DFT results

Crystal	Space group	Theory	Calculated E_gap [eV]
tetragonal NaY2ScAl2Hf2O12	I-42d	DFT (r2SCAN)	4.94
triclinic TcTe7S4O27F	P1	hybrid DFT (HSE06)	3.59
CdZnSiO4	Pnma	hybrid DFT (HSE06)	4.03
monoclinic Na7La8NS14	Cm	DFT (r2SCAN)	2.55
MnN	C2	DFT (r2SCAN)	0.00
tetragonal MgMnHfO4	P4_122	r2SCAN+U	3.82
Ca7Ta16PoO48	Cm	r2SCANh	1.51
MnGeSb2	I-42d	HSE06+D3	1.10
Li6MgHfO6	R3	DFT (r2SCAN)	5.88
orthorhombic Rb2SnF4	Pnma	hybrid DFT (HSE06)	2.87
cubic TaVSiO7	P2_13	hybrid DFT (HSE06)	4.53
tetragonal Ta5Mo2C5	I4/mmm	DFT (r2SCAN)	0.00
tetragonal CaSnAs2	I-42d	DD-r2SCANH with spin-orbit coupling	1.65
monoclinic BaTeS3	P2_1/m	hybrid DFT (HSE06)	2.43
orthorhombic MgAl2Sb2Te	Imm2	r2SCAN+rVV10	1.86
cubic TlPd3O4	Fm-3m	hybrid DFT (HSE06)	2.64
tetragonal Rb2Ag2HfTe4	P4_2/mcm	hybrid DFT (HSE06)	2.17
orthorhombic magnesium ditelluride	Pnnm	HSEsol	1.40
tetragonal CsGaSb4Si2Se12	P-42c	hybrid DFT (HSE06)	2.41
tetragonal Cd3SnP2Se2	P-4m2	hybrid DFT (HSE06)	0.91
monoclinic PdAlGe2Ir2Te3	P2_1/c	r2SCAN+rVV10	0.00
LaMoO5	P-1	r2SCAN+U	2.78
rhombohedral SrPbGaTaO6	R3	hybrid DFT (HSE06)	4.65
tetragonal CsGaGe4Se10	I-4	hybrid DFT (HSE06)	2.82